DFT results

We ran r2SCAN + spin-orbit coupling on Li2(NH3BH3)(BH4)2 (No. 62) and found that its valence-band spin splitting Δv is 0.00 meV, its VB spin-splitting coefficient α is 0.00 eV Å, its spin-orbit-induced spin splitting in the conduction band is 0.00 meV and its k-linear conduction-band spin-splitting coefficient is 0.00 eV Å.

We ran r2SCAN+U on CeCrTiO6 (P42nm) and found that its mean atomic volume is 12 Å³ per atom.